DFT results

* pristine Ru(0001), reaction Ru(chd)(CO)3 → C9H7O3Ru* + H* (by C-H scission; Ru(chd)(CO)3 = tricarbonyl(1,3-cyclohexadiene)ruthenium) at a full inhibitor layer of pyridine (bound by pyridine → pyridine*; 2.5 per nm²), 1.57 nm² cell: r2SCAN+rVV10 (remark: not checked against measurements; no path to this product was searched; the inhibitors move aside, over an unknown barrier) reaction energy with the products still adsorbed, referenced to the separated reactants -2.39 eV
* amorphous SiO₂ with 4.1 OH/nm², reaction O-H* + Hf(NMe2)4 → O-Hf(NMe2)3* + HNMe2 (Hf(NMe2)4 = tetrakis(dimethylamido)hafnium) at a full inhibitor layer of acetic acid (bound by AcOH + OH* → C2H3O2* + H2O; 3.4 per nm²), 1.45 nm² cell: r2SCAN+rVV10 (remark: not checked against measurements; one patch of a glass that a learned potential made; the slab has a lower form) reaction energy with the products still adsorbed, referenced to the separated reactants -1.34 eV, reaction energy from the separated reactants to the separated products -1.09 eV
* pristine Ta(110) surface, etch step ClF3(g) → Cl (on 3 Ta) + 3 F (each on 3 Ta) (ClF3 breaking its Cl-F bond), 1.23 nm² cell: RPBE//r2SCAN+rVV10 (remark: not checked against measurements) reaction energy from the separated reactants to the product -13.39 eV
* elementary step AlH(CH₃)₂Cl* → AlH(CH₃)₂* + Cl* at the Al/Ir-terminated (110) surface of IrAl: RPBE//rev-vdW-DF2 (remark: this method puts whole depositions too far uphill; a bond is so stretched that an adsorbate may be little more than its pieces) energy change of the surface reaction, each species adsorbed on its own 0.14 eV
* surface reaction CC(C)O_ads → CCO_ads + C_ads over Mo(110): r2SCAN+rVV10//rev-vdW-DF2 (remark: not checked against measurements) energy change of the surface reaction, each species adsorbed on its own -0.75 eV
* organosilicate glass (SiCOH) with two methyl groups to three Si (modelled as Si27C18O45H54), reaction Si-O + H2 → Si-H + H-O of one molecule with one Si-O bond, at one 1.61 Å bond picked as typical, with the attacked Si bonded to 4 O, and the leaving O to 2 Si at an angle of 145° to the bond: PBE0-D3(BJ) on r2SCAN+rVV10 geometries (remark: the same calculation in r2SCAN+rVV10 missed its lab check on reaction energies; the glass is a bond-switching model) energy of reaction from the separated gas molecule and glass, negative when energetically favored 1.19 eV
* β-Si₃N₄(0001) with 6.0 OH/nm² and 6.0 NH/nm², reaction O-H* + Mo(NtBu)2(NMe2)2 → O-Mo(NtBu)2(NMe2)* + HNMe2 (Mo(NtBu)2(NMe2)2 = bis(tert-butylimido)bis(dimethylamido)molybdenum), 1.50 nm² cell: rev-vdW-DF2//r2SCAN+rVV10 (remark: not checked against measurements; the slab has a lower form) reaction energy with the products still adsorbed, referenced to the separated reactants -1.43 eV, reaction energy from the separated reactants to the separated products -1.05 eV, gaseous product desorption energy 0.38 eV
* CH₃O(ads) → CH₃(ads) + O(ads) on Si-terminated PtSi(011) (axes b < a < c): rev-vdW-DF2 (remark: not checked against measurements; the surface itself rearranges) energy change of the surface reaction, each species adsorbed on its own -0.51 eV
* the reaction CH3NC(CH3)NCH* → CH3NC(CH3)NC* + H* on Ni(111): RPBE//rev-vdW-DF2 (remark: not checked against measurements) energy change of the surface reaction, each species adsorbed on its own -0.53 eV
* amorphous HfO2 with 6.7 OH per nm², reaction Ru(tmm)(CO)3 → Ru(tmm)(CO)2* + CO (Ru(tmm)(CO)3 = tricarbonyl(trimethylenemethane)ruthenium) at a full inhibitor layer of butylphosphonic acid (bound by BuPO3H2 + OH* → PC4H10O3* + H2O; 3.3 per nm²), 1.19 nm² cell: HSE06-D3(BJ)//r2SCAN+rVV10 (remark: not checked against measurements; one patch of a glass that a learned potential made) reaction energy with the products still adsorbed, referenced to the separated reactants 2.71 eV
* reaction cyclo[CH(SiH)CHCHCHCH]* → (Cp)* + SiH* on Si-terminated NbSi₂(101̄2): RPBE//rev-vdW-DF2 (remark: not checked against measurements) energy change of the surface reaction, each species adsorbed on its own -0.26 eV
* SiHCl₃_ads → SiHCl₂_ads + Cl_ads on silicon-terminated Mo₃Si(110): rev-vdW-DF2 (remark: not checked against measurements) energy change of the surface reaction, each species adsorbed on its own -1.01 eV
* bond scission in Mo(NH)(PF₃)₂* to give Mo(PF₃)₂* and NH* on a β-Mo₂N(001) slab terminated by Mo and N atoms: RPBE//rev-vdW-DF2 (remark: this method puts whole depositions too far uphill) energy change of the surface reaction, each species adsorbed on its own 0.37 eV
* reaction Ta(Cp)* → Ta* + (Cp)* on Al-terminated Al3Ta(110): RPBE//rev-vdW-DF2 (remark: this method puts whole depositions too far uphill) energy change of the surface reaction, each species adsorbed on its own 2.18 eV
* elementary step Al(CH₃)Cl* → Al(CH₃)* + Cl* at the Al/Sc-terminated (111) surface of Al₃Sc: optB88-vdW//rev-vdW-DF2 (remark: this method puts whole depositions too far uphill) energy change of the surface reaction, each species adsorbed on its own 0.04 eV
* bare TiN(100), reaction MoOF4 → MoF4* + O*, 1.16 nm² cell: optB88-vdW//r2SCAN+rVV10 (remark: not checked against measurements) reaction energy with the products still adsorbed, referenced to the separated reactants -3.61 eV
* amorphous Al₂O₃ with 7.2 OH/nm², reaction WF6 → WF5* + F* at a full inhibitor layer of acetic acid (bound by AcOH + OH* → C2H3O2* + H2O; 5.4 per nm²), 1.11 nm² cell: optB88-vdW//r2SCAN+rVV10 (remark: not checked against measurements; one patch of a glass that a learned potential made; other bonds change too; the reference layer relaxed to a lower form; the slab has a lower form) reaction energy with the products still adsorbed, referenced to the separated reactants 0.15 eV
* decomposition of surface-bound CF₄ to surface-bound CF₃ and fluorine adatom on Cu(111): RPBE//rev-vdW-DF2 (remark: not checked against measurements) energy change of the surface reaction, each species adsorbed on its own 0.73 eV
* the reaction CH3NH2* → CH3* + NH2* on Si-terminated tetragonal MoSi2(112): rev-vdW-DF2 (remark: not checked against measurements) energy change of the surface reaction, each species adsorbed on its own -1.17 eV
* TaBr_ads → Ta_ads + Br_ads on TaSi₂(101̄2), Si-terminated: r2SCAN+rVV10//rev-vdW-DF2 (remark: this method puts whole depositions too far uphill) energy change of the surface reaction, each species adsorbed on its own 1.25 eV
* amorphous SiO₂ (OH/Si = 1/6, modeled as Si₃₆O₇₅H₆), reaction Si-OH + H2 → Si-H + H2O of one molecule with one Si-OH bond, at one 1.6 Å bond picked for a low product, with the attacked Si bonded to 4 O, and the leaving O to 1 H and 1 Si at an angle of 118° to the bond: rev-vdW-DF2 on r2SCAN+rVV10 geometries (remark: the same calculation in r2SCAN+rVV10 missed its lab check on reaction energies; the glass is a bond-switching model) reaction energy ΔE (from the isolated molecule and bare glass, byproduct released as gas, negative if favorable) 0.87 eV
* IrF(ad) + H(ad) → Ir(ad) + HF(ad) on IrSi(011) (Si termination, b < a < c): r2SCAN+rVV10//rev-vdW-DF2 (remark: this method puts whole depositions too far uphill) energy change of the surface reaction, each species adsorbed on its own 0.79 eV
* dissociation of adsorbed Rh(CF₃C(O)CC(CF₃)O) into Rh* and CF₃C(O)CC(CF₃)O* on Rh(111): r2SCAN+rVV10//rev-vdW-DF2 (remark: this method puts whole depositions too far uphill; the slab's lower magnetic state isn't used) energy change of the surface reaction, each species adsorbed on its own 0.48 eV
* the reaction CH2CHC* → CHCHC* + H* on Ni/Si-terminated NiSi(010) (axes b < a < c): rev-vdW-DF2 (remark: not checked against measurements) energy change of the surface reaction, each species adsorbed on its own 0.17 eV
* Si₂N₂O glass, reaction Si-O + HCl → Si-Cl + H-O of one molecule with one Si-O bond, at one 1.63 Å bond picked for a low transition state, with the attacked Si bonded to 3 O and 1 N, and the leaving O to 2 Si at an angle of 122° to the bond: PBE0-D3(BJ) on r2SCAN+rVV10 geometries (remark: the same calculation in r2SCAN+rVV10 missed its lab check on reaction energies; a learned potential made the glass; the attacked bond doesn't fully break) energy of reaction from the separated gas molecule and glass, negative when energetically favored -0.07 eV
* the reaction CH3CH(CH3)OH* → CH3CH(CH3)O* + H* on Al-terminated γ-TiAl(110): RPBE//rev-vdW-DF2 (remark: not checked against measurements) energy change of the surface reaction, each species adsorbed on its own -0.87 eV
* otherwise clean Si0.5Ge0.5(001)-2×1, strained to the lattice of Si (−2.0%), reaction CH2* → CH* + H* (decomposition of an adsorbed fragment; the group's H moves to a surface Si atom that is two bonds from its site) bridging the two atoms of one dimer (Si and Si), 2.36 nm² cell: HSE06-D3(BJ)//r2SCAN+rVV10 (remark: not checked against measurements; one random arrangement of the alloy) E_rxn 0.50 eV, reaction energy into the product at the optimal site identified 0.39 eV
* amorphous TiO₂ with 4.1 OH/nm², reaction [C4H9S]* + Ru(tmm)(CO)3 → [C4H9S]Ru(tmm)(CO)2* + CO (Ru(tmm)(CO)3 = tricarbonyl(trimethylenemethane)ruthenium) at a full inhibitor layer of butanethiol (bound by BuSH + OH* → C4H9S* + H2O; 2.7 per nm²), less one molecule per cell,, 1.46 nm² cell: rev-vdW-DF2//r2SCAN+rVV10 (remark: not checked against measurements; one patch of a glass that a learned potential made) reaction energy with the products still adsorbed, referenced to the separated reactants 0.16 eV, reaction energy from the separated reactants to the separated products 0.32 eV
* breakup of surface-bound B2 into 2 adsorbed B on CoSi₂(111) terminated by Si: RPBE//rev-vdW-DF2 (remark: not checked against measurements) energy change of the surface reaction, each species adsorbed on its own 0.56 eV
* reaction W((CH3)3CN)2(N(CH3)2)2* → W(CH3C(CH2)(CH3)N)((CH3)3CN)(N(CH3)2)2* + H* on W(110): rev-vdW-DF2 (remark: this method puts whole depositions too far uphill) energy change of the surface reaction, each species adsorbed on its own -0.68 eV
* reaction Co(iPr-dad)2* → Co(iPr-dad)* + iPr-dad* on Al/Co-terminated CoAl(110), iPr-dad: 1,4-diisopropyl-1,4-diazabutadiene: RPBE//rev-vdW-DF2 (remark: this method puts whole depositions too far uphill) energy change of the surface reaction, each species adsorbed on its own -2.27 eV
* Si(111), with one H on each top Si atom, etch step (*Si)2SiBr2 + Br2(g) → (*Si)SiBr3 + *SiBr (Br2 breaking the Si-Si back bond; once the site has reacted with 1 HBr), 1.15 nm² cell: RPBE//r2SCAN+rVV10 (remark: not checked against measurements; a ligand bridges two atoms, which the equation doesn't show; other bonds change too) reaction energy from the separated reactants to the product 0.78 eV